Computed values

| Formula | Space group | Case | Functional | Remark | Result | experiment |
|---|---|---|---|---|---|---|
| orthorhombic CuTi2SbP2 | #25 | - | GGA-PBEsol | - | near-Fermi-level density of states (DOS, window half-width ≈ 0.4 eV) 0.698 states/eV per atom; maximum zone-centre vibrational frequency of the computational cell 325.0 cm^-1; formation energy referenced to the P-4m2 phases of CuTi2Sb3 and CuTi2P3 82.44 meV atom⁻¹ | - |
| monoclinic VMoSi3Ge | #8 | - | MS-PBEl | - | near-Fermi-level density of states (DOS, window half-width ≈ 0.4 eV) 0.335 states/eV per atom | - |
| TaTiN2 | P-62m | - | HSE | doubtful: it includes the strain energy of another functional's geometry | formation energy -1.36 eV/atom | - |
| B5P3AsSb | R3m | - | GGA-PBEsol | without LO-TO splitting | top zone-centre optical mode 804 cm^-1 | - |
| trigonal MgSnTe2 | #156 | - | BEEF-vdW | - | elastic constant C13 18.37 GPa; elastic constant C33 41.90 GPa; elastic constant C44 11.35 GPa; Poisson's ratio (Voigt–Reuss–Hill average) 0.306; aggregate compressional wave velocity VP 3.136 km/s; polycrystalline shear wave velocity 1.657 km/s | - |
| orthorhombic InGaTe3 | #36 | +4.5% strain along [100], no Poisson relaxation | r2SCAN+rVV10 | - | ΔE vs. the undeformed cell 13.10 meV atom⁻¹; axial stress under uniaxial loading (tensile positive) 2.712 GPa | - |
| BeO | F-43m | - | r2SCANh | - | calculated band gap 8.66 eV | BeO (P63mc): band gap 10.6 eV |
| trigonal SrCa2As2 | #164 | - | PBEsol+D3(BJ) | - | harmonic average of the effective mass of holes over crystal directions 0.489 m_e | - |